rhombohedral AuIn8Pd6 in R-3, v_Pd^×, relative to the pure elements, supercell of 30 atoms | r2SCAN+SOC (remark: doubtful: it includes the strain energy of another functional's geometry) | formation energy 1.38 eV
Sc5CuZn4 in P4/mmm, neutral Sc vacancy (site 1 of 3), 40-atom cell | DFT (r2SCAN) | density of states within about 0.4 eV of the Fermi energy 0.741 states/eV per atom
hexagonal Pd2ScZn3 in P6/mmm | DFT (r2SCAN) | formation energy per atom -0.60 eV/atom
tetragonal PtSi2Zr2 in P4/mbm, (100) slab, film thickness 6.3 Å | r2SCAN+SOC | CBM depth below vacuum 3.68 eV
ZrMoSe3Te in P3m1, Cl substituting for Se (site 2 of 3), 1 in 12 | r2SCAN+rVV10 | length of lattice vector a 3.541 Å | cell length c 13.31 Å | average distance from the impurity site to the 3 nearest atoms 2.559 Å | atomic volume change ΔΩ/Ω_0 0.147 %
trigonal As5In6P in P31m | PET-OMat-S+D3(BJ) (machine-learned potential) | polycrystalline longitudinal sound velocity 4.050 km/s | aggregate shear-wave velocity V_S 2.183 km/s | Debye temperature from elastic constants 238.7 K
orthorhombic Ga4Sr3 in Immm, (100) slab, film thickness 6.4 Å | hybrid DFT (HSE06) | density of states within about 0.2 eV of the Fermi energy 0.510 states/eV per atom
ScCo2ZnGe2 in P-3m1 | DFT (PBEsol) | elastic stiffness constant C33 173.2 GPa | elastic stiffness constant C44 66.24 GPa | Poisson's ratio from the Hill-averaged bulk and shear moduli 0.305 | polycrystalline longitudinal sound velocity 5.371 km/s | aggregate shear-wave velocity V_S 2.843 km/s | Debye temperature from elastic constants 392.4 K
Ta2VO6 in P42/mnm, Se substituting for O (site 2 of 2), 1 in 24 | DFT (r2SCAN) (remark: not the ground state) | net spin magnetic moment per cell 12 Bohr magnetons | maximum local spin moment 2.288 Bohr magnetons
orthorhombic Ag14GaSn in Amm2, Ag_i^×, 32-atom supercell | r2SCAN+D3(BJ)-ATM | density of states within about 0.4 eV of the Fermi energy 0.241 states/eV per atom
rhombohedral C3Hf2NTi2 in R-3m, (11-20) slab, film thickness 7.9 Å | MACE-MPA-0 (machine-learned potential) | surface energy per unit area 2.94 J/m2
Ag3Au4Pd, (100) slab, thickness ≈ 10 Å, indexed as {110} in the underlying tetragonal cell | optPBE-vdW | work function Φ 5.00 eV
rhombohedral Ni7Ti6 in R-3m, (10-11) slab, film thickness 4.0 Å | DFT (PBEsol) | density of states within about 0.2 eV of the Fermi energy 1.513 states/eV per atom
triclinic H3LiO6Se2 in P1, v_H^× (site 2 of 3), relative to the pure elements, supercell of 72 atoms | hybrid DFT (HSE06) | formation energy 2.81 eV
tetragonal Cd2S4SeZn3 in I-4m2, (100) slab, film thickness 7.9 Å | N12 | CBM depth below vacuum 3.65 eV
Pd2Te3, (10-10) slab, with a thickness of about 11 Å | DFT (r2SCAN) (remark: doubtful) | density of states within about 0.2 eV of the Fermi energy 0.295 states/eV per atom
orthorhombic AgAl4Co4Cu3Ni4 in Immm | DFT (PBEsol) | computed bandgap 0.00 eV
Ce2N2Se in P-3m1, (11-20) surface, 3.9 Å film | hybrid DFT (HSE06) | computed bandgap 2.52 eV
tetragonal AgAlZr in I4mm | PET-OMAD-S (machine-learned potential) | Voigt–Reuss–Hill shear modulus 46.99 GPa | modulus of elasticity (Hill average) 122.9 GPa | elastic stiffness constant C11 146.1 GPa | elastic stiffness constant C12 79.55 GPa | elastic stiffness constant C13 91.45 GPa | elastic stiffness constant C33 145.0 GPa
orthorhombic Pb7S5SeTe in Imm2, v_S^× (site 3 of 5), relative to the pure elements, supercell of 28 atoms | SOGGA (remark: doubtful: it includes the strain energy of another functional's geometry) | formation energy 2.06 eV
monoclinic Ag2GeHgSSe3 in Cm, (010) slab, film thickness 12.4 Å | DFT (PBEsol) | valence band maximum below the vacuum level 5.78 eV
Ba5Al5Si in P-6m2, Sr substituting for Ba (5-fold site), 1 in 15 | DFT (r2SCAN) | length of lattice vector a 5.994 Å | cell length c 11.02 Å | average distance from the impurity site to the 5 nearest atoms 3.434 Å | atomic volume change ΔΩ/Ω_0 -0.951 %
monoclinic GaHfSi2Ti in Cm | PET-MAD-S 1.6 (machine-learned potential) | cell volume per atom 15.9 Å^3/atom
tetragonal Cd2Hg2SeTe3 in P-4m2 | hybrid DFT (HSE06) | computed widest gap in the density of states around E_F 0.532 eV | computed energy of the lowest unoccupied state relative to the highest occupied state 0.532 eV